Calculated properties

[MACE-MPA-0+D3(BJ) (machine-learned potential)] triclinic VTiP₄O₁₄ (space group P1): V/N = 13.1 A^3/atom
[DFT-PBEsol] tetragonal PbGa₁₉Pd₄ (space group P4/m): unit-cell parameter a = 6.445 Å, cell parameter along the c axis = 10.16 Å